According to rev-vdW-DF2, the band of the skeletal bend at C bonded to O and Ru (mixed with the symmetric Ru-C stretch of C bonded to O and Ru; skeletal bend at Ru bonded to six C and O; the 2nd highest in wavenumber of 3 such; one mode per cell) at the reacting site after the step Ru(chd)(CO)3 → Ru(chd)(CO)2* + CO (chd = 1,3-cyclohexadiene) on α-cristobalite SiO2(101) with 4.9 single silanols per nm² (1.6 nm² cell) (remark: not checked against measurements; the product may have lower forms) has a surface-normal component of the infrared intensity per cell of 0.1 km/mol.